Simulation summary

Compound	Space group	Case	Functional	Remark	Net spin moment of the cell [μB]	Largest spin moment on one atom [μB]
CuB₂SnO₆	P1̄, triclinic	S incorporated on the O sublattice (site 1 of 3), on 1 of 18 sublattice sites	r2SCAN meta-GGA	-	3	0.728
stannite Cu₂HgSnTe₄	-	Re incorporated on the Hg sublattice, on 1 of 4 sublattice sites	r²SCAN+D3(BJ)	doubtful: the moment doesn't fit the electron count, so bands are partly filled on this k-mesh	0.630	0.376